First-principles data

tetragonal LaPtSi in I4_1md / r2SCAN+rVV10 / D(E) averaged from about 0.4 eV below to about 0.4 eV above EF 0.613 states/eV per atom
rhombohedral ordered NiSe0.5S0.5 in R3m, (1,1) superlattice / PBEsol / atomic volume 14 Å³ per atom
trigonal ordered CuAl0.5In0.5O2 in P3m1, (2,2) superlattice / LDA / maximum spin magnetic moment on a single atom 0.000 μ_B
hexagonal SrPtAs in P6_3/mmc / PBE / D(E) averaged from about 0.4 eV below to about 0.4 eV above EF 0.537 states/eV per atom
tetragonal ordered Si0.5Ge0.5C3 in P-4m2, (2,2) superlattice / r²SCAN / E_f 0.6 eV atom⁻¹
GeSSe in P3m1 / PBE+D3(BJ) / atomic volume 21 Å³ per atom
orthorhombic TaNbCS in Imm2 / PBE / crystallographic density Dx 9.785 g/cm3 / ⟨dNN⟩ 2.347 Å / lattice parameter a 3.060 Å / lattice parameter b 3.181 Å / cell length c 11.09 Å / average bond length from S to its 6 closest atoms 2.487 Å
monoclinic PtRuNi2Si2Ge2 in Pm, (1,1) superlattice / PET-OMat-S (machine-learned potential) / bulk elastic modulus 156 GPa